Calculated properties

Compound	System	Method	Remark	Result
HF(ads) → F(ads) + H(ads) on Ir(111) with 13.6 F atoms per nm² preadsorbed	A = 1.03 nm²	harmonic transition-state theory on rev-vdW-DF2	this method missed its lab check on clean surfaces' barriers; only an estimate, as no saddle converged; may be too fast, as any rise to the separated fragments isn't counted; a reactant or product has no intact minimum	300 °C reverse rate constant per site at unit coverages, log10(k/s⁻¹) 4.2
a-InGaZnO (In:Ga:Zn = 2:3:1) with one O atom replaced by Cl	EF at the CBM, chemical potentials referenced to ½Cl2 and ½O2	HSE06 hybrid DFT	a learned potential made the glass; not checked against measurements	σ of the defect formation energy E^f over all sampled sites for q = +1 0.41 eV